Ca₂O₄Pd [#65]; DFT (PBEsol); me* 1.31 m0